Calculated properties

Compound; Space group; System; Functional; Volume [Å³/atom]
FeSi-type PtAl; -; under 6 GPa pressure; EAM (force field); 14.8
LaYO3; P3m1; -3.6% biaxial strain parallel to (0001); GGA-PBEsol; 14.2